compound & space group & case & functional & result \\
\hline
La$_2$SnO (01$\bar{1}$2) surface & P3$_1$21 & - & DFT (r2SCAN) & surface energy 0.77 J/m2 \\
CuCd2Zn4AlS8 & P-42m & Li on Zn's site & r2SCAN, against HSE06's band edges & defect's acceptor level, above the valence-band top 0.62 eV; defect's deepest level, from the nearer band edge 0.62 eV; peak energy of the acceptor's emission 1.69 eV; defect's classical barrier to capture 3.25 eV \\
Na$_4$Cu$_2$SbP & Amm2 & - & DFT (r2SCAN) & volume 21.9 Å³/atom \\
CoGa2Al6 & P-62m & (10-11) surface, no spin & DFT (r2SCAN) & surface energy 1.09 J/m2 \\
AgCuAl$_2$S$_4$ & I$\bar{4}$ & - & DFT (r2SCAN) & formation energy -0.93 eV/atom \\
AlVO$_4$ & P3$_1$21 & interstitial H & the study of a defect (r2SCAN, against HSE06's band edges) & defect's formation energy in mid-gap, under the growth that favours it 0.57 eV \\
CsBeSbSiTe2 & P2221 & - & HSE06+D3 & density 5.09 g/cm³; energy above competing phases 328 meV/atom \\
CoPt (001) surface & P4/nmm & slab: large & RPBE & adsorption energy of H by RPBE -0.30 eV; adsorption energy of CO by RPBE -1.32 eV; adsorption energy of H less that of CO by RPBE 1.02 eV \\